Computed values

With HSE06, we obtain for brownmillerite Ca<sub>2</sub>MnGaO<sub>5</sub> (#46) an electron mass in the lightest direction of 0.24 m_e, an electron density of states mass of 0.84 m_e, an effective density of conduction states at 300 K of 1.9e+19 per cm³, a hole mass of 1.0 m_e, a hole mass in the lightest direction of 0.42 m_e and a hole mass in the heaviest direction of 3.4 m_e. With HSE06, we obtain for BiIrO<sub>4</sub> (#15) an electron mass in the lightest direction of 0.78 m_e, an electron mass in the heaviest direction of 7.1 m_e, an electron density of states mass of 2.6 m_e, an effective density of conduction states at 300 K of 1.1e+20 per cm³, a hole mass of 0.97 m_e and a hole mass in the lightest direction of 0.63 m_e. With HSE06, we obtain for NaPuVF<sub>6</sub> (#163) an electron mass in the lightest direction of 48 m_e, an electron density of states mass of 24 m_e, an effective density of conduction states at 300 K of 2.9e+21 per cm³, a hole density of states mass of 17 m_e and an effective density of valence states at 300 K of 1.8e+21 per cm³. With HSE06, we obtain for V<sub>8</sub>O<sub>15</sub> (#2) an electron mass in the lightest direction of 1.3 m_e, an electron density of states mass of 2.5 m_e, an effective density of conduction states at 300 K of 1e+20 per cm³, a hole mass of 3.5 m_e, a hole mass in the lightest direction of 1.6 m_e and a hole density of states mass of 2.5 m_e. Calculations on AuSb<sub>2</sub>O<sub>6</sub> (#14) with HSE06 yield an electron mass in the lightest direction of 0.26 m_e, an electron mass in the heaviest direction of 0.41 m_e, an electron density of states mass of 0.36 m_e, an effective density of conduction states at 300 K of 5.4e+18 per cm³, a hole mass of 2.9 m_e and a hole mass in the lightest direction of 1.8 m_e. With HSE06, we obtain for Ba<sub>3</sub>MgIr<sub>2</sub>O<sub>9</sub> (#194) an electron mass in the lightest direction of 7.1 m_e, an electron mass in the heaviest direction of 23 m_e, an electron density of states mass of 11 m_e, an effective density of conduction states at 300 K of 8.5e+20 per cm³, a hole mass of 8.8 m_e and a hole mass in the lightest direction of 5.9 m_e. Calculations on Ag3BiCd2O6 (C2/m) with HSE06 with spin–orbit coupling yield an electron mass in the lightest direction of 0.28 m_e, an electron mass in the heaviest direction of 0.38 m_e, an electron density of states mass of 0.33 m_e, an effective density of conduction states at 300 K of 4.8e+18 per cm³, a hole mass of 1.6 m_e and a hole mass in the lightest direction of 1.2 m_e. Calculations on BaCuAs (P63/mmc) with HSE06 with spin–orbit coupling yield an electron mass in the lightest direction of 0.36 m_e, an electron mass in the heaviest direction of 0.51 m_e, an electron density of states mass of 0.85 m_e, an effective density of conduction states at 300 K of 2e+19 per cm³, a hole mass of 0.21 m_e and a hole mass in the lightest direction of 0.16 m_e. Calculations on Bi<sub>3</sub>IrO<sub>7</sub> (#2) with HSE06 yield an electron mass in the lightest direction of 0.17 m_e, an electron mass in the heaviest direction of 17 m_e, an electron density of states mass of 1.4 m_e, an effective density of conduction states at 300 K of 4.2e+19 per cm³, a hole mass of 0.80 m_e and a hole mass in the lightest direction of 0.43 m_e. Calculations on orthorhombic copper germanium selenide with HSE06 with spin–orbit coupling yield an electron mass in the lightest direction of 0.15 m_e, an electron mass in the heaviest direction of 0.30 m_e, an electron density of states mass of 0.42 m_e, an effective density of conduction states at 300 K of 6.8e+18 per cm³, a hole mass of 0.37 m_e and a hole mass in the lightest direction of 0.17 m_e. As measured, Cu2GeSe3 (Imm2) has a hole mass of 0.4 m_e. Calculations on orthorhombic palladium diselenide with HSE06 with spin–orbit coupling yield an electron mass in the lightest direction of 0.30 m_e, an electron mass in the heaviest direction of 0.62 m_e, an electron density of states mass of 0.91 m_e, an effective density of conduction states at 300 K of 2.2e+19 per cm³, a hole mass of 0.57 m_e and a hole mass in the lightest direction of 0.23 m_e. With HSE06 with spin–orbit coupling, we obtain for Cu2ZnGeTe4 (I-42m) an electron mass in the lightest direction of 0.23 m_e, an electron mass in the heaviest direction of 0.25 m_e, an electron density of states mass of 0.34 m_e, an effective density of conduction states at 300 K of 5.1e+18 per cm³, a hole mass of 0.37 m_e and a hole mass in the lightest direction of 0.35 m_e. With HSE06, we obtain for trirutile copper(II) tantalate an electron mass in the lightest direction of 0.96 m_e, an electron mass in the heaviest direction of 5.2 m_e, an electron density of states mass of 1.9 m_e, an effective density of conduction states at 300 K of 6.7e+19 per cm³, a hole mass of 1.4 m_e and a hole mass in the lightest direction of 1.2 m_e.